First-principles data

## Ge(100)-p(2×2) (clean, buckled dimers), surface Ge atom (bonded to 3 Ge, and to Cl of the adsorbate; 0.5 Å below the adsorbate-free surface's top heavy atom) beside reacted SiCl4 (split into Cl3Si (on Ge) and Cl (on Ge)), coverage 0.78 per nm²
r2SCAN ΔSCF on r2SCAN+rVV10 geometries results
remark: its lab check passed, but had no case like this; a 3p hole stands in for the 3d one; other products may be lower
Ge 3d5/2 core-electron binding energy (CEBE) from the adsorbate-free substrate's vacuum level on a scale anchored to one measured line: 34.29 eV
Ge 3d5/2 chemical shift referenced to the substrate's own Ge 3d5/2 line: 0.49 eV
Ge 3d5/2 BE shift from the substrate line (initial-state part only): 0.28 eV
Ge 3d5/2 core-level shift from the substrate line (final-state part only): 0.21 eV

## Ag adsorbed on free-standing monolayer 1T-SnS$_{2}$
rev-vdW-DF2 results
remark: a carrier spreads over the cell; such values missed their lab check
acceptor level (0/-1) above E$_{v}$: 1.73 eV
acceptor level (0/-1) below E$_{c}$: -0.25 eV
(0/-1) charge transition level relative to the vacuum level: -5.21 eV

## Mo(110), with half a layer of O in threefold hollows (2×1), intact adsorbed HNMe2, coverage 0.89 per nm²
r2SCAN on r2SCAN+rVV10 geometries results
post-adsorption work function φ: 4.16 eV

## InGaZnO$_{4}$ (amorphous, quench rate = 3 K/ps), O atom (bonded to 2 In and 1 Ga; 3.74 Å from the defect) at interstitial H (charge +1; as a hydroxyl; nearest metals In at 2.3 Å, Zn at 2.4 Å, Zn at 2.4 Å, Ga at 2.7 Å and In at 2.8 Å)
DFT (r2SCAN) results
remark: such values missed their lab check; a learned potential made the glass; includes a lasting rearrangement of the glass
NQCC C_Q for ¹⁷O: 3.97 MHz
electric field gradient asymmetry parameter: 0.39